Calculated properties

r2SCAN predicts that Pt₂Ga₂O₇ (#227) has a zz component of the Ga electric-field-gradient tensor in its principal axis system of -3.97 ×10²¹ V/m², an asymmetry parameter of the electric field gradient at Ga of 0.00, an absolute value of eQV_zz/h at the gallium nucleus of 16.4 MHz and a max. NQR freq. (Ga) of 8.20 MHz.